DFT results

| formula | space group | method | heat of formation [eV per atom] |
|---|---|---|---|
| Pb2MnO4 | P-421c | r2SCAN+rVV10, corrected for spin-orbit coupling | -1.6 |
| Nowotny–Juza lithium zinc phosphide | - | r²SCAN | -0.7 |